DFT results

Formula	Symmetry	Case	Functional	Remark	Result
Ca2TmTaO6	Imm2	-	HSE06 hybrid DFT	4f levels left out	theoretical energy band gap 5.00 eV
BiRu2O7	I212121	(010) surface	r2SCAN meta-GGA	perhaps lowered by a distortion	surface energy σ 0.39 J m-2
Sr3ZnON2	P4/mmm	-	r2SCAN meta-GGA	-	LTC in the direction of easiest heat flow at 300 K from the phonon Boltzmann equation at the r2SCAN level 5.60 W/mK
Hf3P	P42/n	(120) surface	r2SCAN meta-GGA	-	E_vac − EF 3.61 eV